Calculated properties

| Crystal | Symmetry | System | Method | Calculated electronic band gap [eV] |
|---|---|---|---|---|
| AuCuAgS2 | P4/mmm | 1 + 1 superlattice | GGA-PBEsol | 0.00 |
| Nb2Co4AlGa | P4/mmm | 1 + 1 superlattice | LDA | 0.00 |
| InSb2Se | - | sheet, two layers, parallel, Sb over In | HSE03 | 0.00 |
| ScGaNb2O8 | P-1 | 2 + 2 superlattice | r²SCAN | 3.75 |
| BaLaCuS3 | P21/m | - | vdW-DF-cx | 0.87 |
| Cu2AuGaSe4 | I-42m | - | GGA-PBEsol | 0.00 |
| V6MoFe | Pm-3 | - | GGA-PBEsol | 0.00 |
| TiGeO4 | P21 | 4 + 4 superlattice | DD-RSH-CAM | 7.73 |
| Y2CS | R3m | - | GW (G0W0 from PBE) | 0.71 |
| NaLiCa2Cl6 | R3 | 1 + 1 superlattice | HSE | 7.03 |
| MoIrCo2 | Amm2 | - | PBEsol+DMFT | 0.00 |
| Cr2Co2AlGa | Amm2 | 1 + 1 superlattice | GGA-PBEsol | 0.00 |